DFT results

Task: estimate the WC result for ordered Sn0.5Ge0.5 (I-4m2) (remark: doubtful: it includes the strain energy of another functional's geometry).
Answer: mixing energy relative to Ge and Sn in the Fd-3m structure 29.36 meV/atom